Computed values

At the DFT-r2SCAN level, a H_i center in B1 magnesium oxide (charge state +1) (remark: such values missed their lab check, which had only other elements; the frozen core may make Mg's shifts 10 to 20% too large) shows a mean initial-state Mg 2p binding energy shift of 3 atoms at 1.9 Å from the defect centre, relative to the pristine crystal of 0.72 eV, an initial-state chemical shift of the magnesium 2p binding energy for one atom 2.7 Å from the centre of the defect, referenced to the perfect lattice of 0.33 eV and a mean initial-state Mg 2p binding energy shift of 3 atoms at 2.8 Å from the defect centre, relative to the pristine crystal of 0.61 eV.